Computed values

crystal	case	method	remark	result
Al(acac)(CH3)2* = Al(CH3)2* + acac* over Ru(10-11)	acac: acetylacetonate	r²SCAN+rVV10//rev-vdW-DF2	the same calculation in rev-vdW-DF2 missed its lab check; the path may rise further; only an estimate, as no saddle converged	activation barrier from the adsorbed reactant 1.80 eV; energy of the transition state relative to the gas-phase reactant -1.80 eV
reaction AlI3* → AlI2* + I* on Al/Ni-terminated NiAl(110) with 2.4 dmap (1-dimethylamino-2-propoxide) per nm² preadsorbed	1.64 nm² cell, dmap: 1-dimethylamino-2-propoxide	optB88-vdW//rev-vdW-DF2	the same calculation in rev-vdW-DF2 missed its lab check on clean surfaces' barriers; it may split as it lands; the layer has a lower arrangement that the search missed; the saddle has no imaginary mode on a rigid slab	activation barrier from the adsorbed reactant 0.40 eV
reaction Rh(hfac)(CO)2* → Rh(CO)2* + hfac* on Rh(211) precovered with 10.1 H per nm²	1.78 nm² cell, hfac: hexafluoroacetylacetonate	optB88-vdW//rev-vdW-DF2	the same calculation in rev-vdW-DF2 missed its lab check on clean surfaces' barriers; the barrier may be far too high, as the path may not begin at the reactant's lowest pose; DFT didn't follow the whole path	activation barrier from the adsorbed reactant 1.04 eV; energy of the transition state relative to the gas-phase reactant -1.73 eV
CH3OH* → CH3O* + H* on Mo(321) already carrying 10.8 × 10¹⁴ F adatoms/cm²	1.11 nm² cell	optB88-vdW//rev-vdW-DF2	the same calculation in rev-vdW-DF2 missed its lab check on clean surfaces' barriers	activation barrier from the adsorbed reactant 0.64 eV; reverse activation barrier from the separately adsorbed products 1.45 eV; energy of the transition state less that on the clean surface, both relative to the gas 0.66 eV
transfer of hfac from adsorbed SiOC(CF3)(CHC(CF3)(O)) to the Ir(100) surface to leave an adsorbed Si atom	hfac: hexafluoroacetylacetonate	RPBE//rev-vdW-DF2	-	activation barrier from the adsorbed reactant 0.75 eV
the reaction Hf(N(CH3)2)4(NH)* → Hf(N(CH3)2)3(NH)* + N(CH3)2* on Hf/N-terminated HfN(100)	-	optB88-vdW//rev-vdW-DF2	the same calculation in rev-vdW-DF2 missed its lab check	activation barrier from the adsorbed reactant 0.61 eV
*CH2C(CH)NCCHN → *CH2C(C)NCCHN + *H on the Co/Si-terminated CoSi2(110) facet	-	r²SCAN+rVV10//rev-vdW-DF2	the same calculation in rev-vdW-DF2 missed its lab check	activation barrier from the adsorbed reactant 1.58 eV
elementary step SiHF2* + * → SiF2* + H* on Mo5Si3(110) with Si termination	-	optB88-vdW//rev-vdW-DF2	the same calculation in rev-vdW-DF2 missed its lab check	activation barrier from the adsorbed reactant 0.80 eV
*Ru(C2H5)Cl(CO)3 → *Ru(C2H4)Cl(CO)3 + *H on the Al/Ru-terminated RuAl(110) facet	-	optB88-vdW//rev-vdW-DF2	the same calculation in rev-vdW-DF2 missed its lab check; a ligand is bound by another atom than usual	activation barrier from the adsorbed reactant 1.45 eV
the reaction CH2CCHCHCHCHCC* → CCHCHCHCHCC* + CH2* on Al/Cu-terminated θ-CuAl2(101)	-	RPBE//rev-vdW-DF2	a much lower path may exist	activation barrier from the adsorbed reactant 1.15 eV
SiHCl3(ads) → SiHCl2(ads) + Cl(ads) on C54 TiSi2(111) (Si termination, N(CH3)2 precoverage 3.7 nm⁻²)	1.36 nm² cell	rev-vdW-DF2	this method missed its lab check on clean surfaces' barriers; the barrier may be too high, as the path starts above the reactants' lowest state; the surface itself rearranges; only an estimate, as no saddle converged	activation barrier from the adsorbed reactant 1.09 eV; energy of the transition state relative to the gas-phase reactant 0.70 eV
reaction CpH* → (Cp)* + H* on Mo/Si-terminated tetragonal MoSi2(110)	-	rev-vdW-DF2	this method missed its lab check; the barrier may be too low, as DFT didn't follow the whole path	activation barrier from the adsorbed reactant 1.11 eV; energy of the transition state relative to the gas-phase reactant -0.68 eV